[LAK on r2SCAN geometries] amorphous InGaZnO4 of low density (4.75 g/cm³), In atom (bonded to 5 O; to 6 O without the defect; 2.56 Å from the defect) at an O vacancy holding two H (charge +2; as one H on metal and a hydroxyl; the missing O was bonded to 2 In, 1 Ga and 1 Zn; nearest metals Ga at 1.9 Å, In at 2.2 Å, In at 2.6 Å, Zn at 2.6 Å and Zn at 3.5 Å) (remark: such values missed their lab check, which had only other elements; a learned potential made the glass): quadrupole coupling constant C_Q of ¹¹⁵In = 249 MHz
[LAK on r2SCAN geometries] indium gallium oxide (amorphous, 3 In per 1 Ga), In atom (bonded to 5 O and 1 H; to 6 O without the defect; 2.02 Å from the defect) at an O vacancy holding one H (charge +1; as H on metal; the missing O was bonded to 3 In and 1 Ga; nearest metals In at 2.1 Å, In at 2.4 Å, In at 2.5 Å, Ga at 3.2 Å and Ga at 3.4 Å) (remark: such values missed their lab check, which had only other elements; a learned potential made the glass; includes a lasting rearrangement of the glass; the sign means little, as η is near 1): quadrupole coupling constant C_Q of ¹¹⁵In = -123 MHz